Computed values

Q: What does MACE-MPA-0 (machine-learned potential) give for ZnCuSrGe2 [P4/nmm]?
A: The enthalpy of formation is -0.35 eV per atom.

Q: What does DFT-PBEsol give for a substitutional As impurity at the Ti site (next to 10 Pd and 4 Ti) in Pd5Ti3 [P4/mmm] (with 16.7% arsenic)?
A: The DOS near EF (about ±0.4 eV) is 0.759 states/eV per atom.

Q: What does optPBE-vdW give for Pt3Ni3Fe4V2 [I4/mmm] (remark: doubtful: it includes the strain energy of another functional's geometry)?
A: The enthalpy of formation is -0.21 eV per atom.

Task: estimate the HSEsol result for PbSnCs2Se6 [P1].
Answer: calculated bandgap energy 1.14 eV